Calculated properties

Compound, Symmetry, System, Functional, Remark, Result, observed
trigonal BaCa2Sb2, "P-3m1, no. 164", -, PBEsol, -, hole effective mass (harmonic mean over directions) 0.492 m₀; Voigt–Reuss–Hill shear modulus 17.43 GPa; modulus of elasticity (Hill average) 44.24 GPa; C11 55.97 GPa; C12 25.77 GPa, -
tetragonal AlN4Sc3, "I4/mmm, no. 139", "biaxial ε_∥ = -1%, (001) plane", PBE, -, hole effective mass (harmonic mean over directions) 0.312 m₀, -
rhombohedral AlGaP2, "R3m, no. 160", cell parameters taken from GaAlAs2, PBEsol, -, hole effective mass (harmonic mean over directions) 0.207 m₀, -
orthorhombic disilicon dinitride oxide, "Cmc21, no. 36", at 12 gigapascals, r²SCAN, -, hole effective mass (harmonic mean over directions) 1.400 m₀, -
NaCl-type silver chloride, -, at 2 gigapascals, r²SCAN, -, hole effective mass (harmonic mean over directions) 0.679 m₀, -
Rb3NbO8, I-42m, -, LDA, doubtful, hole effective mass (harmonic mean over directions) 3.518 m₀, -
Na3Li3Sb2, P-6m2, -, BLYP+D3(BJ), -, hole effective mass (harmonic mean over directions) 0.413 m₀, -
rock-salt BaS, Fm-3m, +0.5% biaxial strain in the (001) plane, r2SCAN+D3(BJ), -, hole effective mass (harmonic mean over directions) 0.594 m₀; total energy per atom referenced to zero strain 0.405 meV per atom; average in-plane stress (tensile positive) 0.565 GPa, -
tetragonal MgO2Zn, "P4/mmm, no. 123", "biaxial ε_∥ = -1.2%, (001) plane", PBEsol, doubtful, hole effective mass (harmonic mean over directions) 0.728 m₀, -
cubic antiperovskite BrK3O, -, -, LDA, -, hole effective mass (harmonic mean over directions) 1.048 m₀, -
cubic Cd3MgTe4, "P-43m, no. 215", -, r²SCAN, -, hole effective mass (harmonic mean over directions) 0.276 m₀; energy relative to the composition-weighted average of CdTe and MgTe in their F-43m forms 1.636 meV per atom, -
2H-tin disulfide, "P-3m1, no. 164", "biaxial ε_∥ = -3%, (0001) plane", PBE+rVV10L, -, hole effective mass (harmonic mean over directions) 0.562 m₀; total energy per atom referenced to zero strain 20.58 meV per atom; average in-plane stress (tensile positive) -4.830 GPa, -
cubic Cl3CsZn, "Pm-3m, no. 221", -, mBJ, -, hole effective mass (harmonic mean over directions) 1.562 m₀, -
tetragonal Ga2N4ScY, "P4mm, no. 99", -, r²SCAN, doubtful, hole effective mass (harmonic mean over directions) 0.692 m₀, -
tetragonal AsIn4P3, "I-42m, no. 121", -, revTPSS, -, hole effective mass (harmonic mean over directions) 0.102 m₀, -
zinc-blende GaP, F-43m, -, WC, -, hole effective mass (harmonic mean over directions) 0.205 m₀, hole mass = 0.6 m_e (single value)